Formula; Case; Method; Remark; Transition level above valence band of 4H-SiC (-1/-2) [eV]
interstitial C defect in the near-interface region of an Al2O3/4H-SiC(0001) stack; 1.0 Å into the amorphous Al2O3 from interface 1, the Si face, (0001), of 4H-SiC against Al2O3, bonded to 1 O + 1 Si at charge +2, bonded to 1 Al + 1 H + 1 O + 1 Si at charge -2; HISS; "one site in one model; includes a wider rearrangement of the stack; the defect moves or rebonds away from this site; not converged with the cell's size; the same calculation in HSE06 missed its lab check"; 3.28
O vacancy with added NH near the interface of SiO2 on the polar faces of 4H-SiC; d = 0.7 Å into a-SiO2 from interface 2, 4H-SiC(000-1) C face / a-SiO2; r2SCAN; "one site in one model; a metastable level in HSE06; its rebonding leaves an atom further out short of a bond; the same calculation in HSE06 missed its lab check"; 2.60